First-principles data

- gaseous HOCl, name: hypochlorous acid: ωB97M-V without VV10//ωB97X-D3(BJ) (remark: not checked against measurements) α<sub>iso</sub> (static, electronic) 3.37 Å^3
- non-crystalline Ga-Zn oxide of metal composition Ga:Zn = 1:5, O atom (bonded to 4 Zn; 2.79 Å from the defect) at an O vacancy holding one H (charge -1; as H on metal; the missing O was bonded to 1 Ga and 3 Zn; nearest metals Zn at 1.4 Å, Zn at 1.9 Å, Zn at 2.0 Å, Ga at 2.3 Å and Zn at 3.3 Å): LAK on r2SCAN geometries (remark: such values missed their lab check; a learned potential made the glass; it may ionize in a larger cell; metals trap two of the electrons, and in HSE06 such forms are almost never as stable as charge +1) ¹⁷O quadrupole coupling constant (C_Q) 1.63 MHz
- Cu (Fm-3m), (111) cleavage, bulk interplanar distance at the cut d = 2.06 Å: r2SCAN tensile stress across the cleavage plane when rigidly opened by 1.4 Å 10.4 GPa, tensile stress across the cleavage plane when rigidly opened by 1.9 Å 5.96 GPa, tensile stress across the cleavage plane when rigidly opened by 2.6 Å 2.39 GPa, tensile stress across the cleavage plane when rigidly opened by 3.6 Å 0.62 GPa
- amorphous Si3N4 with 4.3 NH2 and 4.3 NH per nm², reaction N-H* + Ru(EtCp)2 → N-Ru(EtCp)* + EtCpH (Ru(EtCp)2 = bis(ethylcyclopentadienyl)ruthenium) at a full inhibitor layer of CF3COOH (bound by CF3COOH + NH2* → C2O2F3* + NH3; 3.4 per nm²), less one molecule per cell,, 1.16 nm² cell, gas at 10 Pa: transition-state theory on optB88-vdW//r2SCAN+rVV10 (remark: not checked against measurements; its edge-sharing tetrahedra may be unusually reactive; one patch of a glass that a learned potential made; the slab has a lower form; with estimated vibrations) log10 of the net rate per site in s⁻¹ at 150 °C, ignoring competing reactions -22.1, log10 of the net rate per site in s⁻¹ at 250 °C, ignoring competing reactions -18.1, log10 of the net rate per site in s⁻¹ at 350 °C, ignoring competing reactions -15.4
- dissociation of adsorbed CH<sub>2</sub>N into CH<sub>2</sub>* and N* on Si-terminated t-MoSi<sub>2</sub>(112) (tetragonal): optB88-vdW//rev-vdW-DF2 (remark: the same calculation in rev-vdW-DF2 missed its lab check; the surface itself rearranges) forward barrier E<sub>a</sub>,fwd, referenced to the adsorbed reactant 0.86 eV
- the reaction Al(CH3)ClI* → AlClI* + CH3* on Al-terminated θ-CuAl2(001): optB88-vdW//rev-vdW-DF2 (remark: the same calculation in rev-vdW-DF2 missed its lab check) forward barrier E<sub>a</sub>,fwd, referenced to the adsorbed reactant 0.81 eV, E<sub>TS</sub> relative to the gas-phase reactant -1.09 eV
- Ir (Fm-3m), in tension along [100], other stresses relaxed: r2SCAN (remark: past the first instability in r2SCAN) transverse strain ε_[010] under an applied tensile strain of 27.5% -5.5 %, transverse strain ε_[010] under an applied tensile strain of 30% -5.8 %
- NH<sub>3</sub> adlayer on the Si-terminated IrSi(011) surface (axes b < a < c), surface cell area 1.57 nm²: harmonic free energies on r2SCAN+rVV10//rev-vdW-DF2 (remark: not checked against measurements; rough, and ignores reactions) thermodynamic equilibrium coverage (T = 200 °C, p = 10 Pa NH<sub>3</sub>) 2.5 per nm², thermodynamic equilibrium coverage (T = 300 °C, p = 10 Pa NH<sub>3</sub>) 0.6 per nm², thermodynamic equilibrium coverage (T = 400 °C, p = 10 Pa NH<sub>3</sub>) 0.0 per nm²
- SiO<sub>2</sub>/Si(111), Si atom (bonded to 1 H at 1.71 Å and 4 Si at 2.35 to 2.54 Å; bonded to the added H; 3.6 Å into the Si from the interface) at interstitial H (charge -1; 3.0 Å into the Si from the interface) in a stack: r2SCAN ΔSCF on HSE06 geometries (remark: atoms' shifts narrowly missed their lab check; one small model of the interface; the frozen core made Si's shifts 12% too large in test molecules) Si 2p core-level shift relative to the same atom in the defect-free structure -0.49 eV
- clean (-111)-oriented monoclinic HfO<sub>2</sub> surface, C atom (bonded to 3 H and C; 2.3 Å above the adsorbate-free surface's top heavy atom) of intact adsorbed AlEt3, surface coverage 0.76 nm⁻²: r2SCAN ΔSCF on r2SCAN+rVV10 geometries (remark: not checked against measurements) E<sub>B</sub>(C 1s) − E<sub>B</sub>(C 1s of C bonded to 3 H and C in gaseous AlEt3) -1.03 eV, initial-state part of the C 1s shift (relative to C bonded to 3 H and C in gaseous AlEt3) 0.08 eV, final-state (screening) part of the C 1s shift (relative to C bonded to 3 H and C in gaseous AlEt3) -1.11 eV
- the reaction CHCHCCHCHC* → CHCCHCHC* + CH* on Ni(111): RPBE//rev-vdW-DF2 (remark: the barrier may be too low, as DFT didn't follow the whole path) forward barrier E<sub>a</sub>,fwd, referenced to the adsorbed reactant 0.72 eV
- wurtzite AlN (0001) slab model (space group P63mc, 6 cation layers, no substrate), 2×2 slab, positive and negative faces covered with NH<sub>2</sub>⁻ and H⁺, respectively, at 4 per 33 Å² each: r2SCAN+rVV10 (remark: not checked against measurements; includes the effect of the field from its faces' net charge) excess stress per surface in the direction of the 6.20 Å cell edge (positive values tensile) 0.29 N/m, surface excess stress per side of the slab, at right angles to the 6.20 Å cell axis (negative if compressive) 0.63 N/m, per-face excess shear stress magnitude along the 6.20 Å cell vector 0.00 N/m
- transition state of the gas-phase protolysis IrCp(CO)2 + HCOOH → Ir(HCOO)(CO)2 + CpH, on the singlet potential energy surface: ωB97X-D3(BJ) unsigned imaginary frequency ν<sub>i</sub> 1532 1/cm, q<sub>Hirshfeld</sub> (first reactant fragment) 0.03 e
- Mo<sub>3</sub>Al (Pm-3n): r2SCAN ΔE<sub>f</sub> -0.26 eV/atom
- c-In<sub>2</sub>O<sub>3</sub>, Ru substituting for In, charge +2, spin 3/2, on the In site with 6 O at a mean 2.18 Å, about S6 symmetry, nucleus: In with 6 O at 2.10 to 2.33 Å, 3.36 Å from the atom with the most spin, mean of 6 alike: DD-PBE0 on HSE06 geometries (remark: the sign means little, as η is near 1) C<sub>Q</sub>(¹¹⁵In) 175 MHz
- non-crystalline TiO<sub>2</sub> with 4.1 surface OH groups per square nanometer, reaction O-H* + MoCl5 → O-MoCl4* + HCl at a full inhibitor layer of bis(dimethylamino)dimethylsilane (bound by SiMe2(NMe2)2 + H* → SiC4H12N* + C2H7N; 2.0 per nm²), less one molecule per cell,, 1.46 nm² slab cell, gas phase at 10 Pa: transition-state theory on rev-vdW-DF2//r2SCAN+rVV10 (remark: not checked against measurements; one patch of a glass that a learned potential made; with estimated vibrations) activation energy for reaction out of the adsorbed state from the Arrhenius equation at 400 °C 0.91 eV, log10 of the first-order rate constant for reaction of the adsorbed species, in s⁻¹, at 400 °C 6.4, log10 of the backward rate constant (s⁻¹) at 400 °C 8.1, log10 of the reaction probability per impingement at T = 400 °C -1.9